Computed values

AlGa₃O₆ [Cm], under biaxial strain of -1.5% in the (001) plane, other dimensions fixed by DFT (PBEsol) → mean nearest-neighbour (NN) spacing 1.843 Å, shortest Ga–neighbor distance in the first coordination shell 1.824 Å, longest Ga–neighbour distance in the first coordination sphere 2.038 Å